Calculated properties

With DFT-r2SCAN, we obtain for BaMgBO3F (P-6) a formation enthalpy of -3.21 eV/atom.